Computed values

With PBEsol, we obtain for the point defect V(Mg)^× (site 5 of 5) in hexagonal Mg15Sc (P-6m2) (48-atom cell) a DOS near E_F (about ±0.4 eV) of 0.502 states/eV per atom. Calculations on the (001) facet of thenardite-type Cd2SiO4 (5.9 Å film) with r2SCAN yield a calculated smallest direct gap of 1.883 eV. With PBEsol, we obtain for the (001) facet of orthorhombic TiCoP (Pnma) (10.2 Å film) a calculated band-gap energy of 0.00 eV. Calculations on orthorhombic Mg6AgAl (Fmmm) with r2SCAN yield a DOS near E_F (about ±0.4 eV) of 0.379 states/eV per atom. Calculations on the (101) surface of Mg2Rh2Zn (P4/mbm) (13.2 Å film) with HSE06 yield a vacuum work function of 3.82 eV. Calculations on orthorhombic La2ScZn3Ga4 (C222) with HISS yield a DOS near E_F (about ±0.4 eV) of 0.271 states/eV per atom. With r²SCAN+D3(BJ)-ATM, we obtain for As substituting for Se in Mo3VS6Se2 (Imm2) (1 in 4) a DOS near E_F (about ±0.4 eV) of 0.455 states/eV per atom. Calculations on the (100) facet of tetragonal SrCrNiP2 (I-4m2) (3.8 Å film) with optB86b-vdW+SOC yield a DOS near E_F (about ±0.2 eV) of 0.503 states/eV per atom, a highest spin magnetic moment among all atomic sites of 2.276 μB and a maximum on-site orbital magnetic moment (absolute value) of 0.021 μB. Calculations on the (100) surface of TiRu4Ge3 (I4/mmm) (8.5 Å film) with HSE06 yield a vacuum work function of 4.68 eV. Calculations on rhombohedral InAlTe3 (R3m) with r²SCAN+D3(BJ) yield a DOS near E_F (about ±0.2 eV) of 0.225 states/eV per atom. Calculations on tetragonal TaPt2 (I4/mmm) with HSE06 yield a calculated band-gap energy of 0.00 eV. With r²SCAN+SOC, we obtain for the point defect V(In)^× in hexagonal ordered TiPdIn0.5Ga0.5 (P-6m2) (36-atom cell) a DOS near E_F (about ±0.4 eV) of 0.646 states/eV per atom. With HSE12s, we obtain for the (10-10) surface of Ca2Ag6Zn (P-3m1) (10.1 Å film) (remark: doubtful: it includes the strain energy of another functional's geometry) a specific surface energy of 0.72 J/m2. With r2SCAN, we obtain for the (11-20) facet of trigonal SrLaCu2As2 (P-3m1) (4.2 Å film) a specific surface energy of 1.08 J/m2. With PBEsol+U+D3(BJ), we obtain for the (100) facet of α-Na2UO4 (5.7 Å film) an electron affinity χ of 2.64 eV. With PBEsol, we obtain for a neutral H interstitial in Y8PtSe3S4 (R-3m) (32-atom cell, from the pure elements) an E_f of -0.27 eV. Calculations on the point defect Zr(La) in orthorhombic ordered LaPd2Ga0.5Al1.5 (C222) (1 in 6) with PBEsol (remark: doubtful: the cells may differ in a second way, such as a distortion that only some of them made, so their differences needn't come from the stated change) yield a DOS near E_F (about ±0.4 eV) of 0.691 states/eV per atom. Calculations on Ga2In6Sb5PAs2 (Cm) with PBEsol yield a ΔE_f of -0.10 eV atom⁻¹. Calculations on the (010) facet of orthorhombic V3B4 (Immm) (4.5 Å film) with HISS (remark: doubtful: it includes the strain energy of another functional's geometry) yield a specific surface energy of 4.66 J/m2. In the lab, SiO2 (phase not stated) shows a band gap of 9.0 eV (300 K). With DD-r²SCANH, we obtain for alpha-cristobalite SiO2 (P41212) a calculated maximum bandgap in the neighbourhood of the Fermi energy of 10.50 eV and a calculated ε(lowest unoccupied) − ε(highest occupied) of 10.50 eV. Calculations on the (0001) facet of hexagonal MoGe2 (P6222) (9.0 Å film) with r2SCAN yield a vacuum work function of 4.29 eV. Calculations on the point defect V(Ge)^× in monoclinic GeSi5 (P2) (48-atom cell, Ge-rich) with LDA (remark: doubtful: it includes the strain energy of another functional's geometry) yield an E_f of 3.65 eV. Calculations on the point defect Au(Ag)^× in tetragonal Au2AgCuIn2 (P-4m2) (24-atom cell) with r2SCAN yield a DOS near E_F (about ±0.4 eV) of 0.361 states/eV per atom. As measured, Ba (phase not stated) has a band gap of 0 eV (metallic, no gap). With HSE03, we obtain for hcp Ba a calculated band-gap energy of 0.00 eV. With HSE06, we obtain for the (110) facet of cubic MgYAuAg (F-43m) (7.3 Å film) a DOS near E_F (about ±0.2 eV) of 0.512 states/eV per atom. With r²SCAN+rVV10, we obtain for the point defect V(Se)^× in monoclinic ordered PbS0.75Se0.25 (P2/m) (32-atom cell) a calculated ε(lowest unoccupied) − ε(highest occupied) of 0.000 eV. Calculations on the (11-20) facet of rhombohedral ordered Cd0.8Hg0.2S0.8Se0.2 (R3m) (6.2 Å film) with r2SCAN yield a specific surface energy of 0.42 J/m2. Calculations on a thin (100)-oriented layer of WIr3 (about 9 Å thick ({0001} on the underlying hexagonal axes), with Co for the outermost Ir) with r2SCAN yield a vacuum work function of 4.61 eV. With HSE06, we obtain for rhombohedral TaNb5Co7 (R3m) (remark: doubtful: the cells may be in different spin or electronic states, so their differences needn't come from the stated change) a DOS near E_F (about ±0.4 eV) of 0.642 states/eV per atom. Calculations on trigonal Ag5Pb2O6 (P-31m) with HSE06 yield a DOS near E_F (about ±0.4 eV) of 0.083 states/eV per atom. With r2SCAN, we obtain for the point defect Re(Sc) in 2H-ScCuO2 (25% Re) a unit-cell parameter a of 3.209 Å, a c of 11.42 Å, a mean dopant–neighbour distance over the 6 closest atoms of 2.108 Å and a per-atom volume change ΔV/V_0 of -0.766 %. With PET-OMat-S (machine-learned potential), we obtain for Cd3HgZn2Te6 (P3m1) a ΔE_f of -0.40 eV atom⁻¹.